First-principles data

Calculations on an N vacancy near the interface of SiO₂ deposited on the polar faces of Al₀.₂₅Ga₀.₇₅N (d = 5.8 Å from interface 2 into Al₀.₂₅Ga₀.₇₅N, (000-1) N-face of Al₀.₂₅Ga₀.₇₅N abutting SiO₂, NN: 2 Al + 2 Ga) with HSE06 hybrid DFT (remark: one site in one model; a metastable level; includes a wider rearrangement of the stack; not converged with the cell's size; an unsure charge correction; this method missed its lab check; includes rebonding) yield a vertical level above valence band of Al0.25Ga0.75N (charge +3 to +2) of 1.95 eV, a relaxation energy after the vertical transition (charge +3 to +2) of 1.04 eV, a vertical level above valence band of Al0.25Ga0.75N (charge +2 to +3) of -0.13 eV, a relaxation energy after the vertical transition (charge +2 to +3) of 1.03 eV and a mass-weighted displacement ΔQ between the charge states (+3/+2) of 3.8 amu^½ Å.
With r2SCAN with half a core hole, we obtain for an O atom (neighbours Ga at 1.81 Å (which has 4 O), Zn at 2.06 Å (5 O), In at 2.23 Å (6 O), In at 2.31 Å (6 O); 2.72 Å from the defect) at an O vacancy (charge +2; the missing O was bonded to 1 In, 2 Ga and 1 Zn; nearest metals Zn at 2.4 Å, Ga at 2.5 Å, In at 2.8 Å, Ga at 2.9 Å and Ga at 3.5 Å) in amorphous indium gallium zinc oxide with an atomic ratio of In:Ga:Zn = 3:2:1 (broadened by 1 eV, energy scale aligned to the experimental peak of ZnO) (remark: such values missed their lab check; a learned potential made the glass) an onset of the O K-edge absorption (where the cross-section reaches 0.25 Mb) of 532.13 eV, a centroid of the O K-edge absorption (over 528 to 548 eV) of 538.69 eV, a peak energy of the O K-edge absorption (1st of 3 peaks) of 534.6 eV, a peak energy of the O K-edge absorption (2nd of 3 peaks) of 537.3 eV and a peak energy of the O K-edge absorption (3rd of 3 peaks) of 542.2 eV.
Calculations on the etch step (*Si)2(*SiH)Si• + Cl2(g) → (*Si)2(*SiH)SiCl + Cl(g) (the dangling bond taking Cl from Cl2) on H-Si(100) surface (2×1, 1 H on each dimer atom) (simulation cell of 1.18 nm²) with transition-state theory on r2SCAN+rVV10 (remark: this method missed its lab check on barriers; semilocal DFT tends to lower or remove radicals' barriers; without the halogen atom's spin-orbit coupling) yield a log10 of the rate of crossing the barrier in s⁻¹ (from the gas at 1 Torr, per free site, 250 °C) of 4.1 and a log10 of the rate of crossing the barrier in s⁻¹ (from the gas at 1 Torr, per free site, 600 °C) of 3.6.
Calculations on a 5-atom Ti cluster on monolayer MoTe2 (lowest form found, unreacted with the surface) with rev-vdW-DF2 (remark: the same calculation in r2SCAN+rVV10 missed its lab check; rests on an intact structure that is metastable against reacting with the surface) yield an energy to detach one atom as an isolated adatom of 2.35 eV.
With RPBE, we obtain for N1 Nb1 (Fm-3m) ([100] tensile test under a steady hydrostatic tensile preload of 2 GPa, otherwise free to deform, stress and strain zeroed after preloading) (remark: not checked against measurements; in r2SCAN the structure is unstable, or nearly so, even before it's strained; earlier instabilities weren't tested) an ideal tensile strength (first peak of the true stress) of 23.9 GPa and an engineering tensile strain at the peak stress of 12.5 %.
Calculations on a Ga atom (bonded to 5 O; to 4 O without the defect; 3.88 Å from the defect) at an O vacancy holding two H (charge 0; as two H on metals; the missing O was bonded to 3 Ga; nearest metals Ga at 2.1 Å, Ga at 2.3 Å, Ga at 2.9 Å, Zn at 3.0 Å and Ga at 3.2 Å) in amorphous indium gallium zinc oxide with an atomic ratio of In:Ga:Zn = 1:4:1 with r2SCAN meta-GGA (remark: such values missed their lab check; a learned potential made the glass; includes a lasting rearrangement of the glass) yield a quadrupole coupling C_Q of ⁷¹Ga of -17.2 MHz and a field-gradient asymmetry η of 0.19.
Calculations on Al(CH3)2 adsorbed on Al/Sc-terminated Al3Sc(111) precovered with 2.5 acac per nm² (2.03 nm² cell, acac: acetylacetonate) with rev-vdW-DF2 (remark: this method missed its lab check on clean surfaces; the clean surface's cell may differ in width; it binds differently on the clean surface) yield a change in adsorption energy from the clean surface (positive if weaker) of -0.23 eV.
With rev-vdW-DF2//r2SCAN+rVV10, we obtain for the ligand transfer F* + Ga(CH3)3 → CH3* + GaF(CH3)2, which hands CH3 to a top Sn atom (originally bonded to 6 F) on SnF₄(001) surface (surface area of 1.65 nm² per cell) (remark: r2SCAN+rVV10 missed its lab check on barriers; a more strongly bound state lies off this path) an overall barrier (largest rise from any state to a later one, desorption included) of 0.94 eV.
With LDA on r2SCAN+rVV10 geometries, we obtain for a short-circuited CoSi₂(001)/Hf₀.₅Zr₀.₅O₂(001)/CoSi₂(001) capacitor with a ferroelectric Pca2_1 film and Si-terminated electrodes (8 cation planes thick, ordered alloy, fluorite-type CoSi2 strained to fit the film, abrupt single-domain model, polarization counted from cubic fluorite, with 1/2 O removed and 1/2 F added for each outermost cation at its top interface, polarized away from the top interface) (remark: not checked against measurements; the electrode is strained by up to 5.1%) a shift of the top interface's electron barrier from the stoichiometric interface's of -0.32 eV.
Calculations on Al on Si's site next to C on Si's site in β-Si3N4 (P63/m) (net spin 1 μB at charge -2 and 0 μB at charge -3) with HISS (remark: the pair isn't bound at some charges; such values missed their lab check) yield an emission width at 0 K (hole capture at charge -3) of 0.88 eV.
With r2SCAN+rVV10, we obtain for the band of the bend of OH bonded to Si (mixed with the Si-O stretch of OH bonded to Si; one mode per cell) at the reacting site before the step O-HfCl3* + H2Se → O-HfCl2(SeH)* + HCl (earlier: HfCl4 binds at O-H and loses Cl as HCl) on low-cristobalite SiO₂(101) (single-silanol coverage: 4.9 nm⁻²) (in-plane cell area of 1.6 nm²) (remark: such values missed their lab check in r2SCAN+rVV10) a harmonic wavenumber of 911 cm-1.
Calculations on an In atom (with a share of the trapped electrons; neighbours O at 2.14, 2.22, 2.27 and 2.36 Å; nearest metal In at 2.84 Å; 1.84 Å from the defect) at an O vacancy holding one H (charge -1; as H on metal; the missing O was bonded to 2 In and 1 Ga; nearest metals In at 1.8 Å, In at 1.8 Å, Ga at 2.1 Å, In at 3.1 Å and Ga at 3.2 Å) in amorphous indium gallium zinc oxide with an atomic ratio of In:Ga:Zn = 4:2:3 with r2SCAN meta-GGA (remark: such values missed their lab check, which had only other elements; a learned potential made the glass; it may ionize in a larger cell; metals trap two of the electrons, and in HSE06 such forms are almost never as stable as charge +1; the sign means little, as η is near 1) yield a quadrupole coupling C_Q of ¹¹⁵In of 202 MHz and a field-gradient asymmetry η of 0.87.
Calculations on the band of the bend of OH bonded to two Zn (mixed with the twist of SiH2 bonded to two O; the higher in wavenumber of 2 such; one mode per cell) at the reacting site after the step O-H* + O-SiH2(NEt2)* → (O)2SiH2* + HNEt2 (earlier: SiH2(NEt2)2 binds at O-H and loses NEt2 as HNEt2) on amorphous InGaZnO4 with 6.9 OH per nm² (1.2 nm² cell) with rev-vdW-DF2 (remark: not checked against measurements; one small patch, and a learned potential made the glass; the product may have lower forms) yield an infrared intensity (per cell, field normal to the surface) of 4.4 km/mol.
Calculations on the reaction SiH₂Cl₂* → SiHCl₂* + H* on Ru/Si-terminated CsCl-type RuSi(110) with 16.5 Ru per nm² preadsorbed (in-plane cell area 0.97 nm²) with r2SCAN+rVV10//rev-vdW-DF2 (remark: the same calculation in rev-vdW-DF2 missed its lab check on clean surfaces' barriers; the surface itself rearranges; the program warned about an electronic state; an adsorbed state may be short-lived; no saddle was found on the path; further bonds break past the saddle) yield an energy of the proposed path's top above the separately adsorbed products of 2.66 eV.
Calculations on a Se substitutional in diamond (C) (q = +1, 1 unpaired spin, defect density 1e20 cm⁻³, without phonon-carrier scattering) with HSE06 (partly with r2SCAN force constants) + T-matrix and Boltzmann transport (remark: the same calculation in r2SCAN missed its lab check on dopants that give free carriers; leaves out scattering by the defect's spin or reorientation; from a small supercell, whose images affect the defect strongly) yield a lattice thermal conductivity at 200 K of 592 W/(m K), a lattice thermal conductivity at 400 K of 376 W/(m K) and a lattice thermal conductivity at 600 K of 361 W/(m K).
Calculations on the reaction Al(CH₃)₃I(a) + Cu(a) → Al(CH₃)₂I(a) + Cu(CH₃)(a) on Al/Cu-terminated (101) θ-CuAl₂ with r2SCAN+rVV10//rev-vdW-DF2 (remark: this method puts whole depositions too far uphill; an adsorbate has partly split) yield a reaction energy (each species adsorbed separately) of -0.50 eV.
Calculations on the reaction CoCl2* → Co vacancy + CoCl2(g) at a top Co atom (originally bonded to 5 F) on CoF2(110) (1.25 nm² cell) with HSE06-D3(BJ)//r2SCAN+rVV10 (remark: not checked against measurements; a structure isn't fully relaxed) yield a desorption energy of the etch product of 3.88 eV.
Calculations on a surface Cu atom (bonded to 9 Cu, and to O of the adsorbate; 0.1 Å above the adsorbate-free surface's top heavy atom) beside intact adsorbed POCl3 on bare Cu(111) (coverage 1.14 per nm²) with r2SCAN ΔSCF on r2SCAN+rVV10 geometries (remark: its lab check passed, but had no case like this; at best metastable, as a reacted form is lower) yield a core-level Cu 2p3/2 binding energy (from the Fermi level, calibrated to one measured line) of 932.46 eV, a core-level Cu 2p3/2 binding-energy shift (relative to the substrate's own line) of -0.34 eV, an initial-state part of the Cu 2p3/2 shift (relative to the substrate's own line) of -0.38 eV and a final-state (screening) part of the Cu 2p3/2 shift (relative to the substrate's own line) of 0.04 eV.
With RPBE, we obtain for the O-vacancy pair (Oᵢ–V_Ta) in Al3 Ta1 (I4/mmm) (TiAl3 prototype, Pearson symbol tI8) (remark: not checked against measurements) a formation energy relative to that of O's most stable site (extreme Al-rich limit, where a native defect costs no energy) of 0.00 eV, a formation energy relative to that of O's most stable site (extreme Ta-rich limit, where a native defect costs no energy) of 0.13 eV and a formation energy relative to that of O's most stable site (chemical potentials midway between their two extremes) of 0.00 eV.
With DFT-LDA, we obtain for B1-phase AlN with Ga occupying 12.5% and Gd occupying 12.5% of cation sites (relaxed lattice parameters and positions (zero stress), one Al₃₆Ga₆Gd₆N₄₈ SQS, no configurational averaging) (remark: not checked against measurements) a lattice constant a of 4.193 Å.
Calculations on the band of the scissor of PH2 bonded to Ge (one mode per cell) at the reacting site after the step PH3(g) → PH2* + H* (at the two atoms of one dimer (bare Ge and bare Ge)) on bare Ge(001)-2×1 (in-plane cell area of 2.6 nm²) with r2SCAN+rVV10 (remark: not checked against measurements; the product may have lower forms) yield an infrared intensity (per cell, field normal to the surface) of 1.7 km/mol.
With r2SCAN+rVV10//rev-vdW-DF2, we obtain for Mo(HI)NI(ads) on β-Mo₂N(001) (Mo/N-term.) (remark: the same calculation in rev-vdW-DF2 missed its lab check; some starts fell apart, so it may be short-lived) a formation energy (against Mo(s), HI(g), NH3(g) and H2(g)) of -1.71 eV.
Calculations on an O atom (bonded to 1 In and 2 Ga; 3.07 Å from the defect) at an O vacancy (charge +2; the missing O was bonded to 2 Ga and 1 Zn; nearest metals Zn at 2.2 Å, In at 2.5 Å, Ga at 2.7 Å, Ga at 3.0 Å and Zn at 3.2 Å) in amorphous indium gallium zinc oxide with an atomic ratio of In:Ga:Zn = 2:3:1 with r2SCAN meta-GGA (remark: such values missed their lab check; a learned potential made the glass) yield a quadrupole coupling C_Q of ¹⁷O of 5.97 MHz and a field-gradient asymmetry η of 0.69.
Calculations on Zr on Mg's site in MgO (Fm-3m) (charge +1, spin 1/2, about D4h symmetry, nucleus: Zr with 6 O at 2.10 to 2.18 Å, part of the defect and with the most spin) with r2SCAN on HSE06 geometries yield a net spin on the atom (in its Voronoi cell) of 0.683 electrons.